Relaxed structures from a DFT study of the etch step (*O)SiF3 + HCOOH(g) → *OH + SiF3(OCHO)(g) (HCOOH breaking the last Si-O back bond; once the site has reacted with 2 HF) on α-cristobalite SiO2(101) with 4.9 single silanols per nm²

They can include metastable forms, forms that only their symmetry keeps from distorting, and reference structures, such as a clean host or a free molecule. Many lattices were held, and may come from another functional. Learned potentials proposed many of the starting structures, and made any amorphous part.

A slab (1 C, 3 F, 19 H, 65 O and 32 Si atoms), relaxed in r2SCAN+rVV10 with the first 40 atoms held:
120
Lattice="12.8567 0 0 -2.0524 12.6918 0 0 0 25" pbc="T T F"
H 7.08 2.814 6
H 3.353 5.987 6
H -0.375 9.16 6
H 8.755 12.333 6
H 1.73 0.184 6.474
H 10.859 3.357 6.474
H 7.132 6.53 6.474
H 3.405 9.703 6.474
O 5.86 1.102 7.332
O 2.133 4.275 7.332
O 11.262 7.448 7.332
O 7.535 10.621 7.332
Si 6.589 2.542 7.355
Si 2.862 5.715 7.355
Si -0.866 8.888 7.355
Si 8.264 12.061 7.355
Si 2.254 0.295 7.843
O 9.267 0.518 7.774
Si 11.383 3.467 7.843
O 5.539 3.691 7.774
Si 7.656 6.64 7.843
O 1.812 6.864 7.774
Si 3.929 9.813 7.843
O 10.941 10.037 7.774
O 0 2.816 7.898
O 9.129 5.989 7.898
O 5.402 9.162 7.898
O 1.675 12.335 7.898
Si 5.232 0.017 8.345
O 2.383 1.84 8.29
Si 1.505 3.19 8.345
O 11.512 5.013 8.29
Si 10.634 6.363 8.345
O 7.785 8.186 8.29
Si 6.907 9.536 8.345
O 4.058 11.358 8.29
O 7.806 2.577 8.414
O 4.078 5.75 8.414
O 0.351 8.923 8.414
O 9.481 12.096 8.414
Si 5.381 4.894 8.841
Si 9.103 1.719 8.863
O 10.407 2.667 8.869
O 6.678 5.851 8.855
Si 1.65 8.066 8.858
O 2.953 9.023 8.858
Si 10.777 11.236 8.855
O -0.775 12.191 8.862
O 5.239 0.637 9.847
O 1.506 3.809 9.838
O 10.667 7.083 9.788
O 7.041 10.107 9.835
O 5.209 4.286 10.318
O 8.868 1.129 10.372
O 1.48 7.512 10.366
O 10.544 10.686 10.354
H 5.893 12.264 10.683
O 5.414 11.533 11.129
O 9.07 5.594 11.185
Si 9.944 6.947 11.216
Si 6.234 10.123 11.22
Si 4.574 0.518 11.316
O -0.135 2.346 11.298
Si 0.807 3.665 11.287
O 1.528 11.943 11.345
O 5.166 8.938 11.372
O 8.977 8.208 11.516
O -0.095 4.978 11.578
O 3.868 1.881 11.749
Si 5.605 4.795 11.806
O 5.712 6.409 11.821
Si 9.233 1.564 11.939
Si 1.865 7.87 11.906
Si 10.96 11.003 11.891
H 4.439 12.207 11.891
O 9.423 3.163 12.013
O 1.942 9.463 12.132
O 7.057 4.253 12.213
O -0.448 10.383 12.186
O -1.832 12.588 12.165
O 10.682 0.923 12.274
Si 8.628 4.531 12.329
O 3.318 7.298 12.296
O 5.827 0.165 12.354
Si 12.252 1.262 12.418
O 1.944 3.561 12.427
O 11.085 6.909 12.359
Si 4.876 7.674 12.365
O 7.316 10.093 12.416
Si 1.087 10.803 12.433
Si -0.431 6.077 12.721
Si 8.668 9.245 12.72
Si 3.416 3.013 12.834
O 4.446 4.261 12.79
O 8.107 0.997 12.898
O 0.786 7.13 12.858
O 9.889 10.284 12.872
F 6.087 2.285 13.655
O 8.995 5.127 13.797
Si 6.723 0.811 13.871
O 12.546 1.856 13.905
O 5.325 8.04 13.88
O 1.254 11.334 13.94
O 5.159 11.65 14.049
H 9.925 5.072 14.07
O -0.822 5.337 14.121
H 6.268 7.929 14.077
O 8.303 8.442 14.092
H 0.589 1.762 14.243
H 2.032 11.833 14.236
O 3.202 2.374 14.301
H 8.821 7.66 14.321
H -0.333 4.55 14.384
F 5.36 0.323 14.743
H 3.957 1.91 14.689
H 6.034 10.023 14.838
C 5.908 11.105 14.877
F 7.545 1.185 15.278
O 6.565 11.704 15.809
H 6.325 12.678 15.771

A slab (1 C, 3 F, 19 H, 65 O and 32 Si atoms), relaxed in r2SCAN+rVV10 with the first 40 atoms held:
120
Lattice="12.8567 0 0 -2.0524 12.6918 0 0 0 25" pbc="T T F"
H 7.08 2.814 6
H 3.353 5.987 6
H -0.375 9.16 6
H 8.755 12.333 6
H 1.73 0.184 6.474
H 10.859 3.357 6.474
H 7.132 6.53 6.474
H 3.405 9.703 6.474
O 5.86 1.102 7.332
O 2.133 4.275 7.332
O 11.262 7.448 7.332
O 7.535 10.621 7.332
Si 6.589 2.542 7.355
Si 2.862 5.715 7.355
Si -0.866 8.888 7.355
Si 8.264 12.061 7.355
Si 2.254 0.295 7.843
O 9.267 0.518 7.774
Si 11.383 3.467 7.843
O 5.539 3.691 7.774
Si 7.656 6.64 7.843
O 1.812 6.864 7.774
Si 3.929 9.813 7.843
O 10.941 10.037 7.774
O 0 2.816 7.898
O 9.129 5.989 7.898
O 5.402 9.162 7.898
O 1.675 12.335 7.898
Si 5.232 0.017 8.345
O 2.383 1.84 8.29
Si 1.505 3.19 8.345
O 11.512 5.013 8.29
Si 10.634 6.363 8.345
O 7.785 8.186 8.29
Si 6.907 9.536 8.345
O 4.058 11.358 8.29
O 7.806 2.577 8.414
O 4.078 5.75 8.414
O 0.351 8.923 8.414
O 9.481 12.096 8.414
Si 9.11 1.724 8.839
Si 5.378 4.891 8.85
O 10.408 2.682 8.866
O 6.68 5.846 8.866
Si 1.652 8.065 8.855
O 2.954 9.02 8.865
Si 10.779 11.238 8.851
O -0.774 12.192 8.866
O 1.512 3.862 9.806
O 10.655 7.007 9.823
O 6.907 10.158 9.832
O 5.252 0.622 9.856
O 8.947 1.137 10.335
O 5.191 4.276 10.333
O 10.557 10.664 10.344
O 1.469 7.486 10.353
O 0.07 2.197 11.23
Si 0.828 3.63 11.241
O 9.099 5.435 11.235
O 5.494 8.436 11.248
Si 4.509 0.45 11.284
Si 9.952 6.812 11.256
Si 6.208 9.893 11.266
O 1.697 11.714 11.312
O 3.422 1.653 11.478
O -0.211 4.825 11.557
O 8.978 8.057 11.567
O 5.074 10.986 11.628
Si 9.459 1.435 11.835
Si 5.658 4.458 11.872
Si 1.923 7.697 11.896
Si 11.047 10.882 11.872
H 5.411 11.867 11.858
O 9.59 3.014 12.127
O 7.139 3.854 12.123
O -0.359 10.219 12.089
O 10.889 0.788 12.183
O 3.39 7.079 12.168
O -1.649 12.452 12.22
Si 8.669 4.327 12.341
O 5.76 6.017 12.255
O 2.031 9.262 12.274
Si 12.455 1.147 12.379
O 1.994 3.695 12.36
O 11.098 6.792 12.402
Si 4.952 7.407 12.381
O 7.378 9.983 12.385
Si 1.172 10.626 12.396
H 6.42 0.894 12.509
O 5.506 0.573 12.564
O 8.298 0.706 12.729
Si 3.27 2.746 12.672
Si -0.429 5.928 12.728
Si 8.712 9.151 12.736
O 4.605 3.654 12.801
O 0.849 6.914 12.825
O 9.975 10.156 12.845
H 8.522 0.356 13.605
O -0.141 1.819 13.838
O 8.896 4.933 13.834
O 5.218 8.036 13.862
O 1.274 11.245 13.895
H 0.786 1.809 14.133
O 2.834 2.047 14.078
H 9.814 4.93 14.144
O -0.782 5.184 14.136
H 6.147 8.037 14.141
O 8.357 8.402 14.141
H -0.365 4.333 14.314
H 2.142 11.211 14.315
H 3.342 1.311 14.432
H 8.863 7.618 14.38
H 4.985 10.075 14.417
C 5.116 11.091 14.813
O 6.153 11.689 14.929
F 6.706 1.549 15.077
O 3.932 11.643 15.196
Si 5.994 0.439 15.908
F 4.472 0.797 16.04
F 6.622 0.359 17.333

A slab (1 C, 3 F, 19 H, 65 O and 32 Si atoms), relaxed in r2SCAN+rVV10 with the first 40 atoms held:
120
Lattice="12.8567 0 0 -2.0524 12.6918 0 0 0 25" pbc="T T F"
H 7.08 2.814 6
H 3.353 5.987 6
H -0.375 9.16 6
H 8.755 12.333 6
H 1.73 0.184 6.474
H 10.859 3.357 6.474
H 7.132 6.53 6.474
H 3.405 9.703 6.474
O 5.86 1.102 7.332
O 2.133 4.275 7.332
O 11.262 7.448 7.332
O 7.535 10.621 7.332
Si 6.589 2.542 7.355
Si 2.862 5.715 7.355
Si -0.866 8.888 7.355
Si 8.264 12.061 7.355
Si 2.254 0.295 7.843
O 9.267 0.518 7.774
Si 11.383 3.467 7.843
O 5.539 3.691 7.774
Si 7.656 6.64 7.843
O 1.812 6.864 7.774
Si 3.929 9.813 7.843
O 10.941 10.037 7.774
O 0 2.816 7.898
O 9.129 5.989 7.898
O 5.402 9.162 7.898
O 1.675 12.335 7.898
Si 5.232 0.017 8.345
O 2.383 1.84 8.29
Si 1.505 3.19 8.345
O 11.512 5.013 8.29
Si 10.634 6.363 8.345
O 7.785 8.186 8.29
Si 6.907 9.536 8.345
O 4.058 11.358 8.29
O 7.806 2.577 8.414
O 4.078 5.75 8.414
O 0.351 8.923 8.414
O 9.481 12.096 8.414
Si 9.1 1.72 8.844
Si 5.379 4.893 8.85
O 10.408 2.665 8.87
O 6.678 5.852 8.859
Si 1.65 8.061 8.852
O 2.951 9.022 8.864
Si 10.78 11.239 8.857
O -0.775 12.193 8.862
O 1.55 3.846 9.815
O 10.679 7.062 9.797
O 6.973 10.146 9.832
O 5.246 0.608 9.859
O 8.844 1.128 10.341
O 5.214 4.296 10.335
O 1.451 7.462 10.338
O 10.577 10.705 10.372
H 5.578 12.062 10.859
O 9.108 5.524 11.18
Si 9.977 6.885 11.232
O 1.521 11.758 11.181
Si 4.492 0.414 11.284
O 0.087 2.237 11.253
Si 0.894 3.642 11.271
O 5.349 8.655 11.328
Si 6.231 10 11.259
O 5.263 11.309 11.383
O 9.009 8.135 11.549
O 3.593 1.707 11.626
O -0.125 4.864 11.563
Si 9.429 1.511 11.813
Si 5.693 4.59 11.858
Si 1.904 7.723 11.874
Si 10.995 10.943 11.919
O 10.85 0.788 11.993
O 9.618 3.098 12.005
O 7.171 3.99 12.124
O 5.791 6.18 12.124
O 1.985 9.315 12.148
O 3.367 7.119 12.156
O -0.425 10.269 12.23
Si 8.713 4.414 12.293
Si 1.131 10.666 12.315
H 4.182 12.244 12.323
O -1.71 12.508 12.301
Si 12.372 1.209 12.362
O 2.042 3.657 12.403
O 11.122 6.826 12.37
Si 4.912 7.508 12.404
O 7.35 10.014 12.421
O 5.533 0.212 12.519
Si -0.41 5.96 12.723
Si 3.391 2.835 12.793
O 4.645 3.852 12.827
O 0.838 6.984 12.841
Si 8.691 9.174 12.754
O 8.372 0.93 12.885
O 9.917 10.224 12.885
O 12.504 1.971 13.785
O 9.004 5 13.781
O 1.421 11.311 13.803
H 2.241 11.833 13.848
O 5.107 8.044 13.913
H 9.928 4.978 14.08
O -0.785 5.198 14.113
O 8.377 8.378 14.134
H 6.004 8.198 14.235
O 3.279 2.183 14.259
H -0.41 4.318 14.252
H 8.736 7.49 14.251
Si 7.848 0.967 14.394
H 2.477 1.712 14.522
H 12.386 1.415 14.59
F 6.789 2.094 14.619
H 0.294 12.051 14.744
F 5.168 12.27 14.764
O -0.392 12.678 15.108
F 9.051 1.238 15.366
H -1.477 10.965 15.415
C -1.532 12.066 15.391
O 10.303 12.677 15.601

A slab (1 C, 3 F, 19 H, 65 O and 32 Si atoms), relaxed in r2SCAN+rVV10 with the first 40 atoms held:
120
Lattice="12.8567 0 0 -2.0524 12.6918 0 0 0 25" pbc="T T F"
H 7.08 2.814 6
H 3.353 5.987 6
H -0.375 9.16 6
H 8.755 12.333 6
H 1.73 0.184 6.474
H 10.859 3.357 6.474
H 7.132 6.53 6.474
H 3.405 9.703 6.474
O 5.86 1.102 7.332
O 2.133 4.275 7.332
O 11.262 7.448 7.332
O 7.535 10.621 7.332
Si 6.589 2.542 7.355
Si 2.862 5.715 7.355
Si -0.866 8.888 7.355
Si 8.264 12.061 7.355
Si 2.254 0.295 7.843
O 9.267 0.518 7.774
Si 11.383 3.467 7.843
O 5.539 3.691 7.774
Si 7.656 6.64 7.843
O 1.812 6.864 7.774
Si 3.929 9.813 7.843
O 10.941 10.037 7.774
O 0 2.816 7.898
O 9.129 5.989 7.898
O 5.402 9.162 7.898
O 1.675 12.335 7.898
Si 5.232 0.017 8.345
O 2.383 1.84 8.29
Si 1.505 3.19 8.345
O 11.512 5.013 8.29
Si 10.634 6.363 8.345
O 7.785 8.186 8.29
Si 6.907 9.536 8.345
O 4.058 11.358 8.29
O 7.806 2.577 8.414
O 4.078 5.75 8.414
O 0.351 8.923 8.414
O 9.481 12.096 8.414
Si 9.104 1.719 8.849
O 10.408 2.669 8.868
Si 5.378 4.891 8.85
O 6.678 5.85 8.862
Si 1.65 8.065 8.853
O 2.955 9.019 8.864
Si 10.78 11.238 8.852
O -0.776 12.194 8.862
O 5.272 0.613 9.848
O 1.544 3.886 9.798
O 10.66 7.052 9.804
O 6.933 10.155 9.832
O 5.204 4.281 10.333
O 1.449 7.485 10.347
O 8.913 1.127 10.362
O 10.563 10.677 10.35
H 5.396 12.025 10.929
O 0.105 2.25 11.209
Si 0.874 3.675 11.243
O 9.035 5.576 11.208
Si 9.947 6.911 11.238
O 1.628 11.731 11.222
Si 4.502 0.44 11.268
Si 6.205 10.001 11.269
O 5.406 8.6 11.355
O 5.168 11.242 11.449
O 3.51 1.71 11.477
O -0.162 4.875 11.554
O 9.008 8.183 11.551
Si 9.488 1.556 11.82
Si 5.671 4.527 11.865
Si 1.905 7.732 11.884
Si 11.045 10.931 11.877
O 9.633 3.151 11.96
O 10.914 0.882 12.13
O 7.156 3.944 12.137
O -0.379 10.247 12.13
O 5.761 6.109 12.171
O 3.363 7.097 12.151
O 2.023 9.304 12.219
O -1.632 12.507 12.184
Si 8.686 4.427 12.294
Si 12.482 1.204 12.351
O 2.028 3.705 12.375
O 11.094 6.834 12.377
Si 4.911 7.462 12.407
O 7.352 10.073 12.41
Si 1.163 10.669 12.369
O 5.517 0.525 12.524
H 4.083 12.481 12.641
Si 3.328 2.782 12.685
Si -0.432 5.974 12.716
Si 8.7 9.243 12.741
O 4.622 3.747 12.817
O 0.829 6.978 12.837
O 8.446 0.986 12.939
O 9.946 10.267 12.865
O -0.119 1.86 13.818
O 8.964 4.968 13.799
O 1.357 11.317 13.838
O 5.101 7.987 13.929
H 0.8 1.82 14.132
O 2.949 2.017 14.073
H 9.883 4.934 14.106
O -0.803 5.22 14.114
O 8.356 8.476 14.135
H 6.006 8.106 14.249
H 2.282 11.287 14.17
H 3.419 1.194 14.259
H -0.385 4.369 14.292
H 8.867 7.695 14.371
Si 8.422 1.024 14.532
O 3.98 11.116 14.608
F 6.999 1.319 15.098
F 9.419 2.1 15.087
F 6.846 12.326 15.125
C 4.255 10.218 15.381
H 3.552 9.439 15.694
H 6.018 10.787 15.657
O 5.43 10.07 15.964

A slab (1 C, 3 F, 19 H, 65 O and 32 Si atoms), relaxed in r2SCAN+rVV10 with the first 40 atoms held:
120
Lattice="12.8567 0 0 -2.0524 12.6918 0 0 0 25" pbc="T T F"
H 7.08 2.814 6
H 3.353 5.987 6
H -0.375 9.16 6
H 8.755 12.333 6
H 1.73 0.184 6.474
H 10.859 3.357 6.474
H 7.132 6.53 6.474
H 3.405 9.703 6.474
O 5.86 1.102 7.332
O 2.133 4.275 7.332
O 11.262 7.448 7.332
O 7.535 10.621 7.332
Si 6.589 2.542 7.355
Si 2.862 5.715 7.355
Si -0.866 8.888 7.355
Si 8.264 12.061 7.355
Si 2.254 0.295 7.843
O 9.267 0.518 7.774
Si 11.383 3.467 7.843
O 5.539 3.691 7.774
Si 7.656 6.64 7.843
O 1.812 6.864 7.774
Si 3.929 9.813 7.843
O 10.941 10.037 7.774
O 0 2.816 7.898
O 9.129 5.989 7.898
O 5.402 9.162 7.898
O 1.675 12.335 7.898
Si 5.232 0.017 8.345
O 2.383 1.84 8.29
Si 1.505 3.19 8.345
O 11.512 5.013 8.29
Si 10.634 6.363 8.345
O 7.785 8.186 8.29
Si 6.907 9.536 8.345
O 4.058 11.358 8.29
O 7.806 2.577 8.414
O 4.078 5.75 8.414
O 0.351 8.923 8.414
O 9.481 12.096 8.414
Si 9.104 1.719 8.848
Si 10.776 11.237 8.849
O 10.408 2.67 8.871
Si 5.378 4.891 8.855
O 6.678 5.849 8.863
Si 1.651 8.066 8.856
O 2.956 9.019 8.864
O -0.775 12.19 8.864
O 1.558 3.89 9.797
O 10.655 7.041 9.81
O 6.944 10.155 9.83
O 5.28 0.596 9.854
O 5.203 4.292 10.344
O 10.521 10.671 10.337
O 8.905 1.124 10.354
O 1.455 7.512 10.362
H 5.375 11.96 10.904
O 0.21 2.187 11.195
Si 0.919 3.641 11.25
O 9.111 5.474 11.209
Si 9.963 6.849 11.249
O 1.649 11.694 11.224
Si 4.524 0.402 11.28
O 5.457 8.551 11.344
Si 6.231 9.965 11.267
O 3.533 1.667 11.502
O 5.174 11.19 11.455
O -0.148 4.809 11.584
O 8.987 8.088 11.59
Si 9.528 1.469 11.813
Si 5.683 4.506 11.88
Si 1.918 7.725 11.903
Si 11.054 10.869 11.852
O 10.987 0.829 12.004
O -0.367 10.159 12
O 9.624 3.052 12.066
O 7.169 3.92 12.126
O 3.382 7.093 12.145
O 5.768 6.081 12.227
O -1.583 12.434 12.203
Si 12.538 1.142 12.317
Si 8.704 4.363 12.32
O 2.027 9.285 12.312
O 2.074 3.69 12.379
O 11.125 6.795 12.375
Si 4.93 7.448 12.418
O 7.385 10.052 12.399
Si 1.138 10.642 12.358
O 5.561 0.465 12.522
H 4.125 12.412 12.59
Si 3.354 2.744 12.704
Si -0.409 5.932 12.726
O 4.652 3.703 12.832
O 0.857 6.931 12.841
Si 8.712 9.189 12.752
O 8.571 0.759 12.919
O 9.984 10.182 12.853
O -0.13 1.812 13.789
O 8.968 4.957 13.81
O 1.2 11.372 13.796
O 5.095 8.021 13.926
H 0.773 1.767 14.144
O 2.966 1.972 14.085
H 9.89 4.954 14.11
O -0.781 5.198 14.135
H 3.347 1.09 14.21
H 5.992 8.188 14.247
O 8.346 8.453 14.157
H -0.373 4.341 14.309
Si 8.688 0.078 14.353
H 8.789 7.623 14.366
H 1.79 11.006 14.489
F 5.539 11.652 14.508
F 8.036 12.112 14.604
F 8.444 1.123 15.496
O 2.985 10.569 15.616
H 3.234 8.538 15.707
C 3.579 9.557 15.909
O 4.748 9.549 16.54
H 5.021 10.476 16.643

A slab (1 C, 3 F, 19 H, 65 O and 32 Si atoms), relaxed in r2SCAN+rVV10 with the first 40 atoms held:
120
Lattice="12.8567 0 0 -2.0524 12.6918 0 0 0 25" pbc="T T F"
H 7.08 2.814 6
H 3.353 5.987 6
H -0.375 9.16 6
H 8.755 12.333 6
H 1.73 0.184 6.474
H 10.859 3.357 6.474
H 7.132 6.53 6.474
H 3.405 9.703 6.474
O 5.86 1.102 7.332
O 2.133 4.275 7.332
O 11.262 7.448 7.332
O 7.535 10.621 7.332
Si 6.589 2.542 7.355
Si 2.862 5.715 7.355
Si -0.866 8.888 7.355
Si 8.264 12.061 7.355
Si 2.254 0.295 7.843
O 9.267 0.518 7.774
Si 11.383 3.467 7.843
O 5.539 3.691 7.774
Si 7.656 6.64 7.843
O 1.812 6.864 7.774
Si 3.929 9.813 7.843
O 10.941 10.037 7.774
O 0 2.816 7.898
O 9.129 5.989 7.898
O 5.402 9.162 7.898
O 1.675 12.335 7.898
Si 5.232 0.017 8.345
O 2.383 1.84 8.29
Si 1.505 3.19 8.345
O 11.512 5.013 8.29
Si 10.634 6.363 8.345
O 7.785 8.186 8.29
Si 6.907 9.536 8.345
O 4.058 11.358 8.29
O 7.806 2.577 8.414
O 4.078 5.75 8.414
O 0.351 8.923 8.414
O 9.481 12.096 8.414
Si 9.108 1.72 8.845
O 10.408 2.674 8.869
Si 5.378 4.892 8.854
O 6.678 5.85 8.861
Si 1.651 8.064 8.855
O 2.953 9.022 8.863
Si 10.776 11.237 8.85
O -0.776 12.19 8.863
O 1.54 3.891 9.793
O 10.664 7.05 9.804
O 6.956 10.149 9.833
O 5.239 0.61 9.857
O 5.213 4.293 10.344
O 1.469 7.478 10.349
O 10.521 10.673 10.338
O 8.935 1.117 10.354
H 5.514 12.043 10.879
O 0.14 2.236 11.218
Si 0.883 3.675 11.242
O 9.06 5.558 11.217
Si 9.956 6.902 11.239
O 1.587 11.745 11.248
Si 4.504 0.428 11.299
Si 6.229 10.002 11.267
O 5.388 8.631 11.356
O 5.231 11.285 11.412
O 3.565 1.712 11.601
O -0.166 4.865 11.559
O 9.006 8.166 11.551
Si 9.513 1.537 11.817
Si 5.688 4.562 11.873
Si 1.918 7.738 11.888
Si 11.035 10.903 11.857
O 9.637 3.131 11.97
O -0.402 10.17 12.037
O 10.941 0.873 12.123
O 7.165 3.962 12.149
O 5.782 6.147 12.161
O 3.376 7.115 12.18
O 2.021 9.315 12.204
O -1.616 12.474 12.172
Si 8.703 4.415 12.305
Si 12.513 1.18 12.353
O 2.049 3.738 12.355
O 11.104 6.835 12.379
Si 4.924 7.492 12.427
O 7.363 10.059 12.418
Si 1.111 10.647 12.352
H 4.163 12.327 12.41
O 5.573 0.362 12.521
Si 3.343 2.842 12.749
Si -0.421 5.976 12.714
Si 8.708 9.222 12.746
O 4.644 3.802 12.845
O 0.841 6.976 12.833
O 8.45 0.944 12.887
O 9.953 10.246 12.867
O -0.083 1.828 13.82
O 9.004 4.941 13.813
O 5.142 8.026 13.939
O 1.132 11.231 13.852
H 0.839 1.817 14.13
H 9.937 4.958 14.08
O -0.796 5.231 14.118
O 8.369 8.446 14.135
O 2.918 2.195 14.171
H 6.055 8.173 14.221
H 1.85 11.771 14.205
H -0.348 4.401 14.319
Si 8.059 0.762 14.411
H 8.867 7.652 14.354
H 3.512 1.578 14.645
F 5.305 12.06 14.629
F 7.078 1.879 14.913
F 9.322 0.803 15.34
O 4.469 0.414 15.518
C 5.076 0.65 16.539
H 4.004 11.748 16.522
H 4.967 1.573 17.12
O 3.903 12.527 17.096

A slab (18 H, 63 O and 31 Si atoms), relaxed in r2SCAN+rVV10 with the first 40 atoms held:
112
Lattice="12.8567 0 0 -2.0524 12.6918 0 0 0 25" pbc="T T F"
H 7.08 2.814 6
H 3.353 5.987 6
H -0.375 9.16 6
H 8.755 12.333 6
H 1.73 0.184 6.474
H 10.859 3.357 6.474
H 7.132 6.53 6.474
H 3.405 9.703 6.474
O 5.86 1.102 7.332
O 2.133 4.275 7.332
O 11.262 7.448 7.332
O 7.535 10.621 7.332
Si 6.589 2.542 7.355
Si 2.862 5.715 7.355
Si -0.866 8.888 7.355
Si 8.264 12.061 7.355
Si 2.254 0.295 7.843
O 9.267 0.518 7.774
Si 11.383 3.467 7.843
O 5.539 3.691 7.774
Si 7.656 6.64 7.843
O 1.812 6.864 7.774
Si 3.929 9.813 7.843
O 10.941 10.037 7.774
O 0 2.816 7.898
O 9.129 5.989 7.898
O 5.402 9.162 7.898
O 1.675 12.335 7.898
Si 5.232 0.017 8.345
O 2.383 1.84 8.29
Si 1.505 3.19 8.345
O 11.512 5.013 8.29
Si 10.634 6.363 8.345
O 7.785 8.186 8.29
Si 6.907 9.536 8.345
O 4.058 11.358 8.29
O 7.806 2.577 8.414
O 4.078 5.75 8.414
O 0.351 8.923 8.414
O 9.481 12.096 8.414
Si 9.109 1.723 8.84
O 10.408 2.678 8.866
Si 5.379 4.892 8.852
O 6.682 5.845 8.864
Si 1.651 8.066 8.853
O 2.955 9.019 8.865
Si 10.779 11.238 8.85
O -0.774 12.192 8.865
O 5.269 0.634 9.845
O 1.517 3.85 9.815
O 10.656 7.016 9.82
O 6.915 10.151 9.834
O 8.941 1.142 10.344
O 5.192 4.296 10.342
O 1.446 7.493 10.35
O 10.563 10.665 10.344
O 0.04 2.215 11.241
O 9.088 5.456 11.23
Si 4.508 0.451 11.258
Si 0.832 3.631 11.252
Si 9.948 6.829 11.251
O 5.522 8.43 11.265
Si 6.207 9.9 11.27
O 1.683 11.719 11.264
O 3.421 1.655 11.435
O -0.19 4.841 11.564
O 8.978 8.076 11.564
O 5.061 10.988 11.586
Si 9.448 1.459 11.839
Si 5.642 4.478 11.888
Si 1.915 7.709 11.887
Si 11.042 10.896 11.873
H 5.369 11.839 11.927
O 9.577 3.037 12.128
O 7.129 3.882 12.141
O 3.378 7.081 12.127
O -0.361 10.246 12.108
O 10.869 0.807 12.215
O -1.663 12.469 12.212
Si 8.659 4.355 12.341
O 5.731 6.029 12.301
O 2.024 9.275 12.263
Si 12.44 1.16 12.389
O 1.987 3.658 12.388
O 11.094 6.799 12.396
Si 4.929 7.43 12.402
O 7.381 10.017 12.389
Si 1.18 10.645 12.369
O 5.486 0.561 12.548
H 6.397 0.887 12.505
Si 3.277 2.712 12.661
Si -0.428 5.946 12.728
Si 8.708 9.167 12.735
O 8.282 0.74 12.756
O 4.594 3.644 12.797
O 0.843 6.938 12.83
O 9.971 10.176 12.847
H 8.515 0.525 13.664
O 8.905 4.96 13.832
O -0.14 1.812 13.854
O 5.094 8.081 13.876
O 1.328 11.31 13.855
O 2.897 1.927 14.043
H 0.79 1.79 14.137
H 9.829 4.965 14.127
O -0.786 5.204 14.136
O 8.368 8.422 14.142
H 3.303 1.06 14.179
H 5.995 8.247 14.18
H -0.342 4.369 14.327
H 8.781 7.571 14.322
H 2.18 11.168 14.279

A slab (1 C, 3 F, 19 H, 65 O and 32 Si atoms), relaxed in r2SCAN+rVV10 with the first 40 atoms held:
120
Lattice="12.8567 0 0 -2.0524 12.6918 0 0 0 25" pbc="T T F"
H 7.08 2.814 6
H 3.353 5.987 6
H -0.375 9.16 6
H 8.755 12.333 6
H 1.73 0.184 6.474
H 10.859 3.357 6.474
H 7.132 6.53 6.474
H 3.405 9.703 6.474
O 5.86 1.102 7.332
O 2.133 4.275 7.332
O 11.262 7.448 7.332
O 7.535 10.621 7.332
Si 6.589 2.542 7.355
Si 2.862 5.715 7.355
Si -0.866 8.888 7.355
Si 8.264 12.061 7.355
Si 2.254 0.295 7.843
O 9.267 0.518 7.774
Si 11.383 3.467 7.843
O 5.539 3.691 7.774
Si 7.656 6.64 7.843
O 1.812 6.864 7.774
Si 3.929 9.813 7.843
O 10.941 10.037 7.774
O 0 2.816 7.898
O 9.129 5.989 7.898
O 5.402 9.162 7.898
O 1.675 12.335 7.898
Si 5.232 0.017 8.345
O 2.383 1.84 8.29
Si 1.505 3.19 8.345
O 11.512 5.013 8.29
Si 10.634 6.363 8.345
O 7.785 8.186 8.29
Si 6.907 9.536 8.345
O 4.058 11.358 8.29
O 7.806 2.577 8.414
O 4.078 5.75 8.414
O 0.351 8.923 8.414
O 9.481 12.096 8.414
Si 5.379 4.895 8.847
Si 9.101 1.719 8.862
O 10.409 2.665 8.873
O 6.681 5.848 8.857
Si 1.649 8.065 8.857
O 2.953 9.023 8.859
Si 10.778 11.235 8.856
O -0.775 12.192 8.863
O 5.234 0.652 9.834
O 1.529 3.816 9.836
O 10.664 7.077 9.791
O 7.058 10.104 9.833
O 5.191 4.319 10.336
O 8.857 1.126 10.373
O 1.46 7.507 10.358
O 10.551 10.681 10.353
H 5.882 12.184 10.626
O 5.408 11.476 11.107
O 9.15 5.515 11.194
Si 9.968 6.906 11.231
Si 6.272 10.087 11.236
Si 4.604 0.504 11.312
O -0.027 2.289 11.289
Si 0.859 3.646 11.294
O 5.251 8.865 11.385
O 1.62 11.886 11.366
O -0.087 4.922 11.602
O 8.977 8.14 11.557
O 3.863 1.838 11.763
Si 5.648 4.759 11.831
H 4.49 12.207 11.833
Si 9.304 1.489 11.929
Si 1.902 7.819 11.893
Si 11.013 10.95 11.886
O 5.786 6.362 11.954
O 9.462 3.083 12.094
O 7.104 4.162 12.144
O -0.388 10.32 12.129
O 10.774 0.856 12.176
O 3.358 7.206 12.195
O 2.006 9.405 12.163
O -1.742 12.531 12.194
O 5.922 0.236 12.281
Si 8.662 4.467 12.334
Si 12.334 1.206 12.394
O 2.001 3.58 12.435
O 11.126 6.886 12.358
Si 4.895 7.635 12.402
O 7.376 10.107 12.407
Si 1.139 10.743 12.435
Si -0.401 6.045 12.73
Si 8.696 9.215 12.742
O 4.54 4.163 12.84
Si 3.446 2.975 12.856
O 0.836 7.074 12.858
O 9.949 10.227 12.868
O 8.316 0.786 12.976
F 6.466 2.164 13.818
O 8.981 5.093 13.803
Si 6.784 0.572 13.86
O 12.561 1.814 13.889
O 5.16 8.054 13.934
O 1.25 11.283 13.943
F 5.066 11.647 13.954
H 7.199 12.548 14.042
H 9.911 5.08 14.081
O -0.799 5.323 14.138
O 8.329 8.447 14.126
H 6.058 8.289 14.203
H 0.586 1.701 14.266
O 3.228 2.319 14.314
H 8.69 7.564 14.27
H 2.043 11.738 14.269
H -0.308 4.537 14.399
F 5.343 0.326 14.707
H 3.962 1.794 14.669
O 7.555 12.429 14.975
O 7.676 0.78 15.499
C 8.777 0.285 15.789
H 9.109 0.304 16.83
